Simulation summary

## Ta2W3Mo2 (C2/m)
HSE06 results
average DOS within approximately ±0.4 eV of the Fermi level: 0.431 states/eV per atom